DFT results

Task: estimate the r²SCAN+rVV10 result for monoclinic B$_{2}$H$_{5}$Cl in #11.
Answer: total magnetic moment per atom 0.0 μB per atom

Task: estimate the r²SCAN+U result for FeVO3 in R3c.
Answer: total magnetic moment per atom 0.0 μB per atom
In experiments on FeVO3 (phase not stated), the saturation moment per atom is 0.03 μB (4.2 K, at 11 kG, weak net moment, vibrating coil magnetometer).

Task: estimate the r2SCAN meta-GGA result for monoclinic La$_{2}$MgTcO$_{6}$ in #14.
Answer: total magnetic moment per atom 0.0 μB per atom

Task: estimate the r2SCAN meta-GGA result for CoNi3Pt4 in R-3m.
Answer: total magnetic moment per atom 0.7 μB per atom